First-principles data

- WNi₂Ir₂ [C2/m]: r²SCAN bulk modulus K 309 GPa